Relaxed structures from a DFT study of K on Zn's site in MgZn3Se4 (P-43m)

They can include metastable forms and reference structures, such as a clean host or a free molecule. Learned potentials proposed many of the starting structures, and made any amorphous part.

A periodic cell (KMg6Se24Zn17, charge -1), relaxed in r2SCAN:
48
Lattice="-5.7376 -5.7376 5.7376 -5.7376 5.7376 5.7376 -5.7376 0 -11.4751" pbc="T T T"
Se -10.032 -1.554 -7.137
Se -7.428 1.21 -7.037
Zn -8.571 -2.975 -5.743
Mg -5.779 -0.089 -5.709
Zn -8.684 2.786 -5.744
Se -9.877 -4.475 -4.411
Se -7.229 -1.531 -4.214
Se -10.055 1.434 -4.223
Zn -2.897 -0.028 -2.874
Zn -8.508 0.078 -2.862
Zn -11.485 2.863 -2.86
Zn -5.757 -2.838 -2.775
K -11.367 -2.625 -2.632
Se -7.224 -4.307 -1.466
Se -12.92 1.42 -1.52
Se -7.102 1.585 -1.502
Se -9.997 4.258 -1.482
Se -4.29 -1.438 -1.415
Se -9.549 -1.044 -1.018
Mg -5.813 0.007 0.017
Zn -8.601 2.865 -0.02
Zn -8.493 -2.886 0.088
Mg -11.45 0.109 0.091
Se -9.996 -4.307 1.424
Se -12.916 -1.529 1.371
Se -7.214 4.286 1.448
Se -1.493 -1.488 1.482
Se -4.294 1.44 1.454
Se -7.129 -1.484 1.599
Se -10 1.581 1.56
Zn -11.418 -2.831 2.772
Zn -14.296 -0.083 2.798
Zn -5.734 2.88 2.815
Zn -2.963 -0.087 2.885
Zn -8.585 0.036 2.862
Zn -5.751 -2.916 2.979
Se -10.031 -1.438 4.189
Se -7.205 1.539 4.235
Se -4.269 4.23 4.22
Se -7.253 -4.332 4.292
Zn -8.693 -2.884 5.673
Mg -11.467 -0.007 5.721
Mg -5.77 0.028 5.685
Mg -5.737 5.665 5.715
Zn -8.619 2.866 5.753
Se -7.44 -1.303 6.951
Se -10.075 1.509 7.206
Zn -8.664 0.004 8.531

A periodic cell (KMg6Se24Zn17, charge +1), relaxed in r2SCAN with forces of up to 0.11 eV/Å left:
48
Lattice="-5.7376 -5.7376 5.7376 -5.7376 5.7376 5.7376 -5.7376 0 -11.4751" pbc="T T T"
Se -9.989 4.254 -7.209
Se -7.388 1.425 -7.054
Zn -8.639 -2.524 -5.952
Mg -11.419 -0.081 -5.767
Mg -6.021 -0.055 -5.572
Zn -8.706 2.79 -5.633
Se -10.569 -3.779 -5.087
Se -12.289 -2.202 -4.514
Se -10.114 1.445 -4.187
Se -7.375 -1.553 -4.108
Zn -3.053 -0.083 -3.052
Zn -11.511 2.93 -2.907
Zn -5.777 -2.91 -2.802
Zn -8.657 0.07 -2.738
Zn -14.684 0.412 -2.453
K -10.308 -4.037 -2.219
Se -4.318 -1.463 -1.467
Se -7.191 1.558 -1.477
Se -12.943 1.602 -1.374
Se -7.211 -4.278 -1.317
Se -10.002 -1.262 -1.296
Se -10.118 4.259 -1.344
Mg -5.721 0.086 -0.022
Zn -8.646 2.807 0.05
Zn -8.649 -2.64 0.138
Mg -11.516 0.078 0.113
Se -4.235 1.611 1.35
Se -10.101 -4.255 1.357
Se -7.235 4.228 1.449
Se -12.966 -1.498 1.491
Se -1.471 -1.378 1.465
Se -7.164 -1.345 1.496
Se -10.029 1.498 1.565
Zn -5.748 -2.83 2.8
Zn -2.859 0.213 2.766
Zn -5.74 2.852 2.827
Zn -11.39 -2.858 2.876
Zn -8.573 0.072 2.921
Zn -13.885 -0.523 3.407
Se -7.34 -4.337 3.914
Se -4.284 -1.284 3.995
Se -9.936 -1.434 4.28
Se -7.16 1.5 4.334
Mg -6.01 5.652 5.43
Zn -8.457 -2.947 5.548
Zn -8.563 2.956 5.722
Mg -11.415 -0.049 5.823
Se -9.957 1.509 7.178

A periodic cell (KMg6Se24Zn17, charge +1, net moment 2 μB), relaxed in r2SCAN:
48
Lattice="-5.7376 -5.7376 5.7376 -5.7376 5.7376 5.7376 -5.7376 0 -11.4751" pbc="T T T"
Se -7.206 -1.468 -10.003
Se -7.541 1.106 -6.896
Zn -8.598 -2.951 -5.718
Mg -5.7 -0.103 -5.678
Zn -8.706 2.843 -5.683
Se -9.933 -4.356 -4.31
Se -7.215 -1.533 -4.229
Se -10.054 1.437 -4.183
Zn -2.87 -0.038 -2.876
Zn -8.483 0.061 -2.88
Zn -5.735 -2.868 -2.804
Zn -11.505 2.887 -2.84
K -11.715 -2.551 -2.619
Se -7.2 -4.304 -1.477
Se -4.273 -1.452 -1.45
Se -12.939 1.435 -1.501
Se -7.117 1.545 -1.48
Se -9.989 4.264 -1.493
Se -9.606 -1.099 -1.066
Mg -17.181 -0.011 0.009
Mg -5.748 0.009 0.003
Zn -8.57 2.898 -0.038
Zn -8.483 -2.924 0.069
Mg -11.49 0.13 0.116
Se -9.968 -4.298 1.44
Se -12.925 -1.515 1.409
Se -7.161 -1.438 1.539
Se -4.269 1.456 1.468
Se -9.952 1.562 1.507
Se -7.188 4.284 1.451
Zn -11.433 -2.875 2.775
Zn -14.32 -0.04 2.809
Zn -5.725 2.885 2.826
Zn -5.807 -2.912 2.924
Zn -2.966 -0.115 2.852
Zn -8.594 0.038 2.868
Se -10.048 -1.441 4.171
Se -7.219 1.539 4.241
Se -4.266 4.249 4.249
Se -7.243 -4.32 4.289
Se -4.31 -1.573 4.302
Zn -8.714 -2.913 5.632
Mg -5.68 0.08 5.638
Mg -11.451 -0.001 5.719
Zn -8.61 2.893 5.753
Se -7.584 -1.113 6.794
Se -10.077 1.543 7.194
Zn -8.714 0.074 8.594

A periodic cell (KMg6Se24Zn17, charge +3), relaxed in r2SCAN:
48
Lattice="-5.7376 -5.7376 5.7376 -5.7376 5.7376 5.7376 -5.7376 0 -11.4751" pbc="T T T"
Se -9.995 4.231 -7.175
Se -7.785 0.932 -6.817
Zn -8.786 -2.691 -5.81
Mg -5.834 -0.19 -5.61
Zn -8.801 2.771 -5.586
Se -10.644 -3.688 -4.506
Se -12.455 -2.075 -4.544
Se -7.329 -1.594 -4.149
Se -10.155 1.367 -4.114
Zn -2.951 -0.094 -3.05
Zn -8.468 0.122 -2.853
Zn -11.573 2.893 -2.868
Zn -14.638 0.294 -2.538
K -11.54 -2.836 -1.706
Se -7.193 -4.289 -1.46
Se -4.247 -1.479 -1.506
Se -7.065 1.609 -1.535
Se -10.073 4.237 -1.456
Se -13.006 1.567 -1.362
Se -9.527 -0.928 -0.953
Mg -0.11 0.033 -0.122
Mg -5.681 0.056 -0.079
Zn -8.547 2.858 -0.056
Zn -8.473 -2.877 0.073
Mg -11.523 0.224 0.187
Se -10.043 -4.272 1.311
Se -12.958 -1.507 1.399
Se -4.232 1.573 1.351
Se -7.18 4.258 1.385
Se -7.096 -1.399 1.463
Se -9.889 1.561 1.537
Zn -2.975 -0.012 2.628
Zn -5.742 -3.003 2.71
Zn -11.328 -2.819 2.782
Zn -5.728 2.89 2.79
Zn -8.479 0.056 2.882
Zn -11.446 2.851 2.918
Zn -14.056 -0.346 3.191
Se -7.253 -4.393 3.991
Se -4.348 -1.487 4.008
Se -9.893 -1.439 4.182
Se -7.097 1.494 4.274
Zn -8.521 -2.987 5.486
Mg -5.661 -0.08 5.648
Mg -11.394 -0.065 5.696
Zn -8.526 2.898 5.662
Se -9.901 1.423 7.101
Se -7.188 4.287 7.158

A periodic cell (KMg6Se24Zn17, net moment 1 μB), relaxed in r2SCAN:
48
Lattice="-5.7376 -5.7376 5.7376 -5.7376 5.7376 5.7376 -5.7376 0 -11.4751" pbc="T T T"
Se -10.047 -1.581 -7.163
Se -7.556 1.023 -6.772
Mg -11.371 0.125 -5.839
Zn -8.574 -2.948 -5.678
Mg -5.651 -0.126 -5.608
Zn -8.668 2.851 -5.623
Se -9.908 -4.386 -4.314
Se -12.911 4.284 -4.268
Se -7.208 -1.533 -4.181
Se -10.048 1.462 -4.149
K -12.113 -2.863 -2.922
Zn -2.845 -0.014 -2.868
Zn -5.734 2.824 -2.941
Zn -8.573 -0.017 -2.782
Zn -11.498 2.899 -2.813
Se -15.659 -1.506 -1.517
Se -4.249 -1.45 -1.459
Se -12.914 1.454 -1.464
Se -7.15 1.494 -1.456
Se -9.967 4.274 -1.474
Se -7.194 -4.294 -1.445
Se -9.925 -1.423 -1.395
Zn -8.569 -2.831 -0.013
Mg -17.112 -0.039 -0.024
Mg -11.391 0.015 0.013
Mg -5.7 0.018 0.018
Zn -8.576 2.882 -0.011
Se -12.896 -1.498 1.428
Se -7.17 4.296 1.447
Se -9.945 -4.277 1.461
Se -7.188 -1.43 1.483
Se -9.987 1.529 1.483
Se -4.19 1.476 1.478
Zn -14.281 -0.024 2.833
Zn -8.589 0.046 2.84
Zn -5.693 2.906 2.805
Zn -5.826 -2.86 2.889
Zn -2.935 -0.139 2.887
Zn -11.468 2.845 2.934
Se -10.055 -1.446 4.153
Se -7.175 1.556 4.198
Se -7.195 -4.306 4.298
Zn -8.685 -2.867 5.601
Mg -11.428 0.015 5.726
Zn -8.572 2.901 5.726
Se -7.602 -0.997 6.728
Se -10.064 1.584 7.195
Zn -8.676 0.138 8.601

A periodic cell (KMg6Se24Zn17, charge +2, net moment 1 μB), relaxed in r2SCAN:
48
Lattice="-5.7376 -5.7376 5.7376 -5.7376 5.7376 5.7376 -5.7376 0 -11.4751" pbc="T T T"
Se -7.182 -1.377 -10.001
Se -7.46 1.359 -7.011
Zn -8.506 -2.474 -5.881
Mg -11.426 -0.037 -5.734
Zn -8.729 2.832 -5.602
Mg -5.944 -0.058 -5.546
Se -10.638 -3.618 -5.203
Se -12.366 -2.183 -4.496
Se -10.11 1.457 -4.162
Se -7.327 -1.5 -4.058
Zn -3.047 -0.082 -3.057
Zn -11.503 2.93 -2.865
Zn -8.676 0.087 -2.7
Zn -14.676 0.414 -2.47
K -10.349 -4.115 -2.319
Se -15.719 -1.474 -1.473
Se -4.298 -1.463 -1.469
Se -7.191 1.564 -1.473
Se -10.038 -1.324 -1.352
Se -7.221 -4.281 -1.347
Se -12.951 1.594 -1.349
Se -10.096 4.252 -1.33
Mg -5.741 0.061 -0.044
Zn -8.647 -2.665 0.09
Mg -11.481 0.059 0.102
Zn -8.617 2.805 0.072
Se -10.079 -4.239 1.357
Se -4.27 1.571 1.37
Se -12.953 -1.499 1.479
Se -7.188 -1.35 1.474
Se -7.219 4.243 1.455
Se -10.014 1.487 1.557
Zn -2.858 0.18 2.728
Zn -5.775 -2.825 2.758
Zn -5.753 2.861 2.836
Zn -11.391 -2.864 2.869
Zn -8.572 0.062 2.92
Zn -11.478 2.808 2.947
Zn -13.848 -0.56 3.424
Se -7.354 -4.318 3.918
Se -4.261 -1.323 4.057
Se -9.956 -1.428 4.283
Se -7.154 1.492 4.331
Mg -6.022 5.65 5.41
Zn -8.547 -2.979 5.541
Zn -8.547 2.957 5.706
Mg -11.419 -0.022 5.822
Se -9.947 1.534 7.179

A periodic cell (KMg6Se24Zn17, charge +2, net moment 3 μB), relaxed in r2SCAN:
48
Lattice="-5.7376 -5.7376 5.7376 -5.7376 5.7376 5.7376 -5.7376 0 -11.4751" pbc="T T T"
Se -7.2 -1.458 -9.995
Se -9.951 4.207 -7.242
Se -7.582 1 -6.756
Zn -8.555 -2.881 -5.757
Mg -5.583 -0.105 -5.623
Zn -8.727 2.841 -5.606
Se -9.775 -4.489 -4.451
Se -7.225 -1.487 -4.244
Se -10.078 1.433 -4.145
K -11.847 -2.906 -2.855
Zn -2.846 -0.018 -2.869
Zn -5.711 2.835 -2.922
Zn -8.536 0.036 -2.824
Zn -11.507 2.904 -2.833
Se -7.186 -4.258 -1.496
Se -4.257 -1.438 -1.468
Se -12.932 1.449 -1.496
Se -7.144 1.512 -1.462
Se -9.969 4.263 -1.493
Se -9.783 -1.302 -1.266
Zn -8.5 -2.872 0.04
Mg -5.714 0.017 0.006
Mg -11.467 0.053 0.046
Zn -8.559 2.898 -0.021
Se -12.909 -1.533 1.421
Se -9.931 -4.253 1.466
Se -7.182 -1.407 1.509
Se -9.983 1.546 1.456
Se -4.225 1.47 1.487
Se -7.177 4.295 1.459
Zn -8.614 0.064 2.845
Zn -5.732 2.878 2.817
Zn -5.832 -2.874 2.885
Zn -14.253 -0.063 2.876
Zn -2.964 -0.13 2.851
Zn -11.432 2.876 2.905
Se -10.054 -1.423 4.165
Se -7.229 1.547 4.238
Se -7.219 -4.287 4.292
Se -4.331 -1.557 4.307
Zn -8.72 -2.896 5.61
Mg -11.456 0.019 5.718
Mg -5.687 0.108 5.651
Zn -8.616 2.906 5.745
Mg -5.73 5.669 5.68
Se -7.605 -1.085 6.8
Se -10.081 1.563 7.195
Zn -8.712 0.109 8.609

A periodic cell (KMg6Se24Zn17, charge +3), relaxed in r2SCAN:
48
Lattice="-5.7376 -5.7376 5.7376 -5.7376 5.7376 5.7376 -5.7376 0 -11.4751" pbc="T T T"
Se -9.16 -0.593 -6.998
Se -7.608 1.267 -6.968
Se -10.59 -3.287 -6.02
Zn -8.266 -2.537 -5.709
Mg -11.37 0.105 -5.712
Mg -5.924 -0.048 -5.474
Zn -8.776 2.902 -5.461
Se -12.281 -2.119 -4.753
Se -12.742 4.363 -4.362
Se -10.098 1.484 -4.045
Se -7.23 -1.506 -3.887
Zn -3.202 -0.231 -3.07
K -10.472 -4.154 -2.899
Zn -5.735 2.834 -2.788
Zn -11.475 2.961 -2.776
Zn -8.735 -0.005 -2.598
Zn -14.645 0.42 -2.455
Se -15.632 -1.518 -1.52
Se -4.339 -1.553 -1.385
Se -10.142 -1.499 -1.371
Se -7.259 1.513 -1.404
Se -7.277 -4.305 -1.273
Se -12.9 1.566 -1.34
Se -10.129 4.294 -1.262
Mg -5.774 0.018 -0.005
Zn -8.697 -2.718 0.111
Mg -11.457 -0.009 0.111
Zn -8.64 2.806 0.115
Se -4.32 1.652 1.307
Se -10.126 -4.232 1.439
Se -12.977 -1.474 1.548
Se -7.236 4.243 1.482
Se -7.193 -1.408 1.559
Se -10.034 1.461 1.567
Zn -2.817 0.162 2.258
Zn -6.088 -3.167 2.731
Zn -8.621 0.031 2.929
Zn -5.778 2.875 2.866
Zn -11.48 2.695 3.05
Zn -13.886 -0.558 3.509
Se -7.602 -4.498 4.005
Se -10.044 -1.391 4.286
Se -7.16 1.467 4.309
Zn -8.589 -2.873 5.494
Zn -8.501 2.945 5.707
Mg -11.425 0.008 5.885
Se -9.954 1.598 7.261
Mg -11.634 -0.046 11.013

A periodic cell (KMg6Se24Zn17, charge +1), relaxed in HSE06 with forces of up to 0.18 eV/Å left:
48
Lattice="-5.7376 -5.7376 5.7376 -5.7376 5.7376 5.7376 -5.7376 0 -11.4751" pbc="T T T"
Se -9.992 4.251 -7.202
Se -7.372 1.43 -7.056
Zn -8.636 -2.526 -5.952
Mg -11.422 -0.086 -5.772
Mg -6.031 -0.054 -5.566
Zn -8.707 2.786 -5.631
Se -10.604 -3.748 -5.089
Se -12.288 -2.189 -4.514
Se -10.129 1.434 -4.195
Se -7.377 -1.55 -4.1
Zn -3.042 -0.084 -3.052
Zn -11.51 2.934 -2.905
Zn -5.784 -2.914 -2.79
Zn -8.662 0.079 -2.736
Zn -14.674 0.4 -2.463
K -10.318 -4.035 -2.197
Se -4.32 -1.458 -1.461
Se -7.178 1.559 -1.479
Se -12.933 1.594 -1.371
Se -7.221 -4.282 -1.301
Se -10.01 -1.272 -1.302
Se -10.124 4.27 -1.326
Mg -5.722 0.09 -0.026
Zn -8.645 2.793 0.046
Zn -8.641 -2.633 0.146
Mg -11.507 0.079 0.109
Se -10.097 -4.263 1.345
Se -4.24 1.609 1.339
Se -7.231 4.229 1.431
Se -12.951 -1.498 1.476
Se -1.472 -1.375 1.457
Se -7.147 -1.336 1.501
Se -10.034 1.495 1.567
Zn -5.75 -2.841 2.801
Zn -2.861 0.215 2.767
Zn -5.737 2.856 2.82
Zn -11.384 -2.861 2.869
Zn -8.573 0.071 2.924
Zn -13.876 -0.534 3.413
Se -7.337 -4.337 3.932
Se -4.295 -1.291 3.998
Se -9.952 -1.427 4.284
Se -7.143 1.492 4.328
Mg -6.005 5.658 5.431
Zn -8.465 -2.931 5.55
Zn -8.556 2.946 5.712
Mg -11.418 -0.047 5.821
Se -9.96 1.504 7.165

A periodic cell (KMg6Se24Zn17, net moment 1 μB), relaxed in HSE06:
48
Lattice="-5.7376 -5.7376 5.7376 -5.7376 5.7376 5.7376 -5.7376 0 -11.4751" pbc="T T T"
Se -10.042 -1.571 -7.156
Se -7.567 1.008 -6.759
Zn -8.573 -2.944 -5.675
Mg -5.645 -0.128 -5.607
Zn -8.672 2.858 -5.622
Se -9.921 -4.383 -4.315
Se -12.905 4.285 -4.276
Se -7.204 -1.517 -4.193
Se -10.04 1.449 -4.16
K -12.1 -2.861 -2.909
Zn -2.844 -0.017 -2.87
Zn -5.732 2.828 -2.936
Zn -8.569 -0.02 -2.778
Zn -11.489 2.896 -2.818
Se -15.671 -1.503 -1.519
Se -4.257 -1.446 -1.457
Se -12.904 1.454 -1.456
Se -7.139 1.487 -1.455
Se -9.966 4.273 -1.468
Se -7.19 -4.299 -1.438
Se -9.933 -1.42 -1.39
Zn -8.57 -2.83 -0.012
Mg -17.112 -0.04 -0.023
Mg -11.388 0.017 0.017
Mg -5.704 0.015 0.016
Zn -8.57 2.874 -0.014
Se -12.893 -1.489 1.428
Se -7.167 4.295 1.44
Se -9.947 -4.279 1.46
Se -7.181 -1.43 1.479
Se -9.989 1.528 1.483
Se -4.199 1.468 1.467
Zn -14.287 -0.018 2.836
Zn -8.589 0.044 2.837
Zn -5.7 2.897 2.805
Zn -5.82 -2.858 2.891
Zn -2.938 -0.142 2.876
Zn -11.472 2.848 2.931
Se -10.054 -1.435 4.165
Se -7.183 1.545 4.212
Se -7.19 -4.312 4.3
Zn -8.69 -2.875 5.593
Mg -5.626 0.132 5.625
Mg -11.432 0.012 5.726
Zn -8.578 2.905 5.729
Se -7.611 -0.978 6.71
Se -10.065 1.571 7.188
Zn -8.679 0.148 8.611

A periodic cell (KMg6Se24Zn17, charge -1), relaxed in HSE06:
48
Lattice="-5.7376 -5.7376 5.7376 -5.7376 5.7376 5.7376 -5.7376 0 -11.4751" pbc="T T T"
Se -10.038 -1.55 -7.129
Se -7.417 1.201 -7.032
Zn -8.568 -2.966 -5.74
Mg -5.775 -0.09 -5.705
Zn -8.678 2.786 -5.744
Se -9.879 -4.477 -4.417
Se -7.221 -1.524 -4.215
Se -10.057 1.433 -4.229
Zn -2.891 -0.029 -2.876
Zn -8.507 0.084 -2.861
Zn -11.488 2.86 -2.86
Zn -5.752 -2.849 -2.782
K -11.369 -2.647 -2.661
Se -7.221 -4.31 -1.461
Se -12.917 1.416 -1.51
Se -7.102 1.578 -1.49
Se -10.008 4.264 -1.48
Se -4.294 -1.434 -1.416
Se -9.565 -1.043 -1.022
Mg -5.809 0.006 0.015
Zn -8.6 2.873 -0.024
Zn -8.496 -2.881 0.088
Mg -11.453 0.107 0.092
Se -9.995 -4.316 1.42
Se -12.913 -1.527 1.373
Se -4.294 1.43 1.448
Se -7.202 4.287 1.443
Se -1.487 -1.483 1.477
Se -9.996 1.566 1.54
Se -7.133 -1.47 1.589
Zn -11.418 -2.84 2.773
Zn -14.299 -0.082 2.804
Zn -5.728 2.876 2.818
Zn -2.961 -0.09 2.887
Zn -8.591 0.035 2.87
Zn -5.757 -2.911 2.975
Se -10.04 -1.438 4.195
Se -7.203 1.536 4.243
Se -4.273 4.238 4.231
Se -7.25 -4.333 4.299
Zn -8.693 -2.88 5.675
Mg -11.463 -0.006 5.721
Mg -5.765 0.034 5.684
Mg -5.74 5.667 5.715
Zn -8.624 2.866 5.756
Se -7.437 -1.287 6.945
Se -10.083 1.508 7.205
Zn -8.666 0.012 8.542

A periodic cell (KMg6Se24Zn17, net moment 1 μB), relaxed in HSE06 with forces of up to 0.13 eV/Å left:
48
Lattice="-5.7376 -5.7376 5.7376 -5.7376 5.7376 5.7376 -5.7376 0 -11.4751" pbc="T T T"
Se -7.394 1.239 -7.064
Zn -8.612 -2.966 -5.773
Zn -8.699 2.771 -5.766
Mg -5.791 -0.095 -5.73
Se -9.902 -4.462 -4.412
Se -4.277 1.405 -4.316
Se -7.241 -1.541 -4.235
Se -10.075 1.419 -4.231
Zn -2.88 -0.036 -2.879
Zn -8.468 0.124 -2.932
Zn -11.5 2.866 -2.866
Zn -5.761 -2.86 -2.799
K -11.312 -2.581 -2.596
Se -7.227 -4.321 -1.48
Se -4.283 -1.466 -1.45
Se -12.939 1.413 -1.53
Se -7.118 1.545 -1.466
Se -10.013 4.255 -1.484
Se -9.491 -0.977 -0.936
Mg -5.735 0 0.007
Zn -8.598 2.901 -0.022
Zn -8.461 -2.967 0.132
Mg -11.559 0.14 0.145
Se -12.941 -1.559 1.386
Se -7.202 4.282 1.439
Se -7.161 -1.437 1.544
Se -4.277 1.437 1.459
Se -9.985 1.544 1.516
Zn -11.425 -2.855 2.777
Zn -14.333 -0.087 2.795
Zn -5.73 2.87 2.814
Zn -5.771 -2.924 2.941
Zn -2.944 -0.085 2.887
Zn -8.606 0.035 2.905
Se -10.05 -1.457 4.196
Se -7.209 1.53 4.236
Se -4.29 4.232 4.235
Se -7.261 -4.321 4.281
Se -4.326 -1.541 4.309
Zn -8.679 -2.879 5.686
Mg -11.464 -0.014 5.716
Mg -5.791 0.013 5.681
Mg -5.76 5.674 5.708
Zn -8.617 2.859 5.755
Se -7.423 -1.317 6.987
Se -10.087 1.507 7.19
Se -7.229 4.25 7.209
Zn -8.692 -0.004 8.538

A periodic cell (KMg6Se24Zn17, charge +3), relaxed in HSE06 with forces of up to 0.16 eV/Å left:
48
Lattice="-5.7376 -5.7376 5.7376 -5.7376 5.7376 5.7376 -5.7376 0 -11.4751" pbc="T T T"
Se -7.408 1.278 -7.116
Se -10.016 4.241 -7.098
Zn -8.842 -2.737 -5.826
Mg -5.947 -0.152 -5.73
Zn -8.782 2.593 -5.676
Se -10.734 -3.594 -4.427
Se -4.409 1.256 -4.279
Se -12.877 4.253 -4.305
Se -7.376 -1.58 -4.195
Se -10.129 1.274 -4.1
Zn -2.957 -0.236 -2.974
Zn -11.55 2.819 -2.862
Zn -5.788 -2.754 -2.781
Zn -8.362 0.151 -2.846
Zn -14.584 0.216 -2.513
K -11.758 -1.895 -1.874
Se -7.082 1.666 -1.52
Se -10.098 4.223 -1.461
Se -4.3 -1.48 -1.361
Se -12.942 1.473 -1.297
Se -9.187 -1.093 -0.557
Zn -8.758 -3.456 -0.115
Mg -5.683 0.173 -0.058
Zn -8.583 2.908 -0.044
Mg -11.464 0.267 0.443
Se -7.516 -1.216 1.149
Se -12.949 -1.576 1.321
Se -4.199 1.567 1.381
Se -7.158 4.227 1.413
Se -9.93 1.735 1.625
Zn -2.826 0.034 2.684
Zn -11.349 -2.792 2.751
Zn -5.671 2.898 2.819
Zn -5.515 -3.245 2.908
Zn -8.585 0.191 2.924
Zn -14.056 -0.486 3.12
Se -4.303 -1.474 3.925
Se -7.271 -4.426 3.974
Se -9.91 -1.431 4.153
Se -12.89 1.314 4.192
Se -7.07 1.489 4.269
Zn -8.593 -3.021 5.433
Mg -5.59 -0.079 5.571
Mg -5.849 -5.662 5.684
Mg -11.399 -0.121 5.717
Zn -8.483 2.888 5.693
Se -6.771 -2.01 6.74
Se -9.832 1.323 7.083

A periodic cell (KMg6Se24Zn17, charge +2, net moment 3 μB), relaxed in HSE06 with forces of up to 0.11 eV/Å left:
48
Lattice="-5.7376 -5.7376 5.7376 -5.7376 5.7376 5.7376 -5.7376 0 -11.4751" pbc="T T T"
Se -7.197 -1.458 -10.003
Se -9.958 4.212 -7.231
Se -7.596 0.974 -6.734
Zn -8.548 -2.875 -5.765
Mg -5.564 -0.118 -5.611
Zn -8.732 2.858 -5.592
Se -9.772 -4.5 -4.457
Se -7.226 -1.468 -4.257
Se -10.081 1.428 -4.159
K -11.845 -2.902 -2.858
Zn -2.84 -0.025 -2.869
Zn -8.527 0.055 -2.832
Zn -11.502 2.909 -2.832
Se -7.173 -4.26 -1.485
Se -4.268 -1.434 -1.47
Se -12.925 1.443 -1.493
Se -7.132 1.508 -1.457
Se -9.964 4.265 -1.489
Se -9.774 -1.289 -1.254
Zn -8.498 -2.891 0.049
Mg -5.713 0.016 0.006
Zn -8.559 2.885 -0.019
Mg -11.475 0.06 0.053
Se -12.903 -1.52 1.418
Se -7.177 4.288 1.449
Se -9.938 -4.262 1.477
Se -7.176 -1.409 1.495
Se -9.985 1.529 1.454
Se -4.239 1.472 1.487
Zn -11.441 -2.892 2.826
Zn -2.981 -0.143 2.834
Zn -8.612 0.053 2.841
Zn -5.743 2.878 2.826
Zn -5.821 -2.875 2.878
Zn -14.238 -0.063 2.891
Zn -11.436 2.877 2.895
Se -10.049 -1.412 4.193
Se -7.234 1.526 4.249
Se -7.207 -4.291 4.29
Se -4.331 -1.55 4.314
Zn -8.728 -2.915 5.599
Mg -5.67 0.124 5.631
Mg -11.466 0.015 5.723
Zn -8.62 2.913 5.736
Mg -5.74 5.663 5.674
Se -7.635 -1.041 6.765
Se -10.075 1.55 7.177
Zn -8.734 0.127 8.63

A periodic cell (KMg6Se24Zn17, charge +1, net moment 2 μB), relaxed in HSE06:
48
Lattice="-5.7376 -5.7376 5.7376 -5.7376 5.7376 5.7376 -5.7376 0 -11.4751" pbc="T T T"
Se -10 4.237 -7.204
Se -7.411 1.217 -7.006
Zn -8.617 -2.965 -5.699
Mg -5.744 -0.089 -5.71
Zn -8.685 2.771 -5.692
Se -9.998 -4.302 -4.264
Se -12.933 4.253 -4.267
Se -7.204 -1.544 -4.234
Se -10.069 1.411 -4.173
Zn -2.874 -0.041 -2.876
Zn -8.434 0.093 -2.931
Zn -5.744 -2.869 -2.794
Zn -11.506 2.88 -2.83
K -11.71 -2.344 -2.656
Se -12.941 1.416 -1.482
Se -7.114 1.53 -1.46
Se -10 4.253 -1.478
Se -4.264 -1.471 -1.449
Se -9.548 -1.079 -1.023
Mg -17.171 -0.012 0.034
Mg -5.711 0.002 0.006
Zn -8.587 2.894 -0.028
Zn -8.469 -2.999 0.11
Mg -11.53 0.116 0.16
Se -12.968 -1.518 1.42
Se -10.001 -4.314 1.454
Se -7.169 -1.444 1.508
Se -4.252 1.447 1.483
Se -9.967 1.537 1.509
Se -7.197 4.265 1.457
Zn -11.455 -2.861 2.779
Zn -14.375 -0.022 2.813
Zn -5.72 2.888 2.827
Zn -5.798 -2.895 2.922
Zn -2.901 -0.097 2.882
Zn -8.591 0.03 2.862
Se -10.041 -1.447 4.183
Se -7.206 1.512 4.24
Se -7.22 -4.335 4.277
Se -4.286 -1.579 4.283
Se -12.944 1.411 4.259
Zn -8.738 -2.978 5.593
Mg -5.622 0.083 5.595
Mg -11.478 -0.029 5.723
Zn -8.593 2.891 5.746
Se -7.649 -1.056 6.73
Se -10.086 1.527 7.168
Zn -8.773 0.113 8.649

A periodic cell (KMg6Se24Zn17, charge +3), relaxed in HSE06:
48
Lattice="-5.7376 -5.7376 5.7376 -5.7376 5.7376 5.7376 -5.7376 0 -11.4751" pbc="T T T"
Se -9.16 -0.582 -6.992
Se -7.622 1.25 -6.957
Se -10.607 -3.298 -5.998
Zn -8.283 -2.542 -5.691
Mg -11.373 0.106 -5.717
Mg -5.925 -0.046 -5.466
Zn -8.78 2.907 -5.457
Se -12.261 -2.113 -4.748
Se -12.732 4.358 -4.367
Se -10.101 1.473 -4.052
Se -7.226 -1.494 -3.883
Zn -3.197 -0.22 -3.065
K -10.501 -4.155 -2.881
Zn -5.731 2.834 -2.793
Zn -11.478 2.949 -2.769
Zn -8.744 -0.007 -2.594
Zn -14.625 0.406 -2.462
Se -15.637 -1.528 -1.521
Se -10.157 -1.511 -1.38
Se -4.344 -1.545 -1.385
Se -7.259 1.511 -1.41
Se -7.275 -4.293 -1.26
Se -12.898 1.563 -1.321
Se -10.132 4.302 -1.261
Mg -5.778 0.023 -0.015
Zn -8.701 -2.704 0.117
Mg -11.447 -0.013 0.105
Zn -8.643 2.799 0.112
Se -4.325 1.659 1.29
Se -10.123 -4.231 1.436
Se -12.964 -1.47 1.538
Se -7.238 4.249 1.475
Se -7.179 -1.404 1.554
Se -10.033 1.452 1.563
Zn -2.837 0.141 2.238
Zn -6.078 -3.18 2.716
Zn -8.614 0.029 2.928
Zn -5.786 2.87 2.861
Zn -11.478 2.694 3.046
Zn -13.878 -0.545 3.501
Se -7.586 -4.494 4.017
Se -10.052 -1.382 4.286
Se -7.162 1.466 4.314
Zn -8.581 -2.856 5.491
Zn -8.502 2.953 5.704
Mg -11.428 0.013 5.887
Se -9.941 1.588 7.248
Mg -11.622 -0.045 11.022
